Simulation summary

r2SCAN+rVV10 predicts that monoclinic Li2CeAcTe4 (space group P2/m, monoclinic) has a formation energy of -1.54 eV atom⁻¹.